* CsKBiF<sub>6</sub> (cesium potassium bismuth fluoride) [P3m1]: AM05 (remark: doubtful: the cell and its end members may not have kept one structure) excess enthalpy over a mechanical mixture of P-3m1 Cs<sub>2</sub>BiF<sub>6</sub> and P-3m1 K<sub>2</sub>BiF<sub>6</sub> 10.17 meV atom⁻¹